First-principles data

| Formula | Space group | Case | Functional | me* [m_e] |
|---|---|---|---|---|
| C8H6Se2 | P21/c | at the lattice parameters of C8H6S2 | HSE06+D3 | 1.92 |
| MgCdSe2 | P-4m2 | - | r²SCAN | 0.17 |